{"compound": "NbSnPt2S8", "space_group": "C2/m", "method": "HSE12", "theoretical bandgap [eV]": 0.00}
{"compound": "IrIn4", "space_group": "Im-3m", "system": "on the lattice of CoIn4", "method": "MS0", "theoretical bandgap [eV]": 0.00}
{"compound": "La3CuSnSe7", "space_group": "P63", "system": "+2% biaxial strain in the (0001) plane", "method": "PBEsol0", "theoretical bandgap [eV]": 2.95}
{"compound": "IrRe3", "space_group": "#221", "method": "HSE12s", "theoretical bandgap [eV]": 0.00}
{"compound": "S3Sb4Se3", "system": "2D slab, biaxial strain ε∥ = +1%", "method": "HSE06@PBE", "theoretical bandgap [eV]": 1.59}
{"compound": "CdCoFe14", "space_group": "#65", "system": "+2.4% (001) biaxial strain, out-of-plane dimension fixed", "method": "DFT-PBEsol", "theoretical bandgap [eV]": 0.00}
{"compound": "BaAgZn2", "space_group": "R-3m", "method": "HISS", "theoretical bandgap [eV]": 0.00}
{"compound": "PPdRu", "space_group": "#216", "method": "DFT-r2SCAN", "theoretical bandgap [eV]": 0.00}
{"compound": "HgPbS2", "space_group": "#38", "system": "pressure: 4 GPa", "method": "DFT-HSE06", "theoretical bandgap [eV]": 0.00}
{"compound": "CoGeRuZr", "space_group": "#216", "method": "r2SCAN-L", "theoretical bandgap [eV]": 0.00}
{"compound": "Ir5Mo", "space_group": "#65", "method": "DFT-PBEsol", "theoretical bandgap [eV]": 0.00}
{"compound": "AgAl2Cu4Ni5", "space_group": "#8", "method": "SOGGA", "theoretical bandgap [eV]": 0.00}
{"compound": "Al3Ga4NP6", "space_group": "#160", "method": "DFT-r2SCAN", "theoretical bandgap [eV]": 0.86}
{"compound": "I5LiNa4", "space_group": "#166", "system": "(11-20) biaxial strain, ε = -2%", "method": "DFT-r2SCAN", "theoretical bandgap [eV]": 4.54}
{"compound": "strontium indium oxide", "space_group": "#139", "method": "DSH", "theoretical bandgap [eV]": 3.09, "experiment": "SrIn2O4 (tunnel structure, Pnma): band gap 3.6 eV"}
{"compound": "FeOPdTe", "space_group": "#59", "system": "magnetic moments in a 90° spiral", "method": "DFT-HSE06", "theoretical bandgap [eV]": 0.00}
{"compound": "C7H7IN2S", "space_group": "#2", "system": "pressure: 2 GPa", "method": "DFT (LDA)", "theoretical bandgap [eV]": 2.86}
{"compound": "AsO2Ti3", "space_group": "#164", "system": "constrained to the Ti3PO2 lattice", "method": "HISS", "theoretical bandgap [eV]": 0.00}
{"compound": "O2PbSr", "space_group": "#164", "method": "DSH", "theoretical bandgap [eV]": 2.11}
{"compound": "CoNi5Si3", "space_group": "#119", "method": "DFT-HSE06", "theoretical bandgap [eV]": 0.00}
{"compound": "CaHMgP", "space_group": "#166", "system": "(0001) biaxial strain, ε = +2%", "method": "TPSS", "theoretical bandgap [eV]": 1.45}
{"compound": "PbSe5Sn4", "space_group": "#12", "system": "(001) biaxial strain, ε = -1.2%", "method": "DFT-HSE06", "theoretical bandgap [eV]": 0.00}
{"compound": "NbSnS4", "space_group": "P2/m", "system": "on the lattice of NbPtS4", "method": "MS-B86bl", "theoretical bandgap [eV]": 0.00}
{"compound": "Fe2Sc2Ta", "space_group": "#65", "method": "DFT-HSE06", "theoretical bandgap [eV]": 0.00}
{"compound": "C10H8N6", "space_group": "#14", "system": "[100], [010] shear strain component = +1.12%", "method": "SCAN0", "theoretical bandgap [eV]": 4.86}
{"compound": "ZnS", "space_group": "P42/mnm", "method": "DFT-HSE06", "theoretical bandgap [eV]": 3.60, "experiment": "ZnS (phase not stated): band gap 3.68 eV (bulk, approximate value)"}
{"compound": "Al2BaHfO6", "space_group": "#148", "method": "DFT-PBEsol", "theoretical bandgap [eV]": 4.14}
{"compound": "Cu4Pb5Y2", "space_group": "#139", "method": "DFT-HSE06", "theoretical bandgap [eV]": 0.00}
{"compound": "HgS3TeZn3", "space_group": "#160", "method": "r2SCANh", "theoretical bandgap [eV]": 0.00}
{"compound": "Au2Ba2Zn", "space_group": "#12", "system": "(001) biaxial strain, ε = +1.6%", "method": "HSE03", "theoretical bandgap [eV]": 0.00}
{"compound": "Hf3Ta4N7", "space_group": "C2/m", "method": "DFT (LDA)", "theoretical bandgap [eV]": 0.00}
{"compound": "Cd3Zn2Se2Te3", "space_group": "Imm2", "method": "DFT-r2SCAN", "theoretical bandgap [eV]": 1.07}